Simulation summary

NaSrLaZn3O6 (P212121) by r2SCAN meta-GGA -> ΔE_f -2.26 eV atom⁻¹
CaBeBCN (P4/mbm) by r2SCAN meta-GGA -> ΔE_f -0.84 eV atom⁻¹
Ag3Sn3Ge2P6 (I-43m) by r²SCAN+rVV10 -> ΔE_f -0.01 eV atom⁻¹
CuS (R-3m) by r2SCAN meta-GGA -> ΔE_f -0.30 eV atom⁻¹; vs measured: CuS (covellite, P63/mmc): formation enthalpy -53.1 kJ/mol (298.15 K)
Cs2Cd3Te4 (Ibam) by r2SCAN meta-GGA -> ΔE_f -0.89 eV atom⁻¹
ordered Hf0.5Ti0.5Nb2O4N2 (C2/m) by HSE06 hybrid DFT -> ΔE_f -2.29 eV atom⁻¹
Rb2Ba2ZrSb2Te2 (C2/c) by r2SCAN meta-GGA -> ΔE_f -1.18 eV atom⁻¹
AgPd2Al5O8(OH)2 (P2/m) by r2SCAN meta-GGA -> ΔE_f -2.30 eV atom⁻¹
A15 Nb3Os by r2SCAN meta-GGA -> ΔE_f -0.31 eV atom⁻¹
Mo6OsPt (Pm-3) by r2SCAN meta-GGA -> ΔE_f -0.03 eV atom⁻¹
Gd2S3-type Y2O3 by r2SCAN meta-GGA -> ΔE_f -3.77 eV atom⁻¹; vs measured: Y2O3 (C-type, Ia-3): formation enthalpy -1905 kJ/mol, or -3.949 eV/atom
CoOs2As6 (P-1) by r2SCAN meta-GGA -> ΔE_f -0.27 eV atom⁻¹
In4GeAs3 (I-42m) by r²SCAN+rVV10 -> ΔE_f -0.18 eV atom⁻¹
WO3 (P6) by r²SCAN+U -> ΔE_f -2.19 eV atom⁻¹; vs measured: WO3 (P21/c): formation enthalpy -843.4 kJ/mol
Sc2Ti4O11 (Cc) by r2SCAN meta-GGA -> ΔE_f -3.43 eV atom⁻¹
Cs2RbBiTe3 (Pnma) by r²SCAN+rVV10 -> ΔE_f -0.94 eV atom⁻¹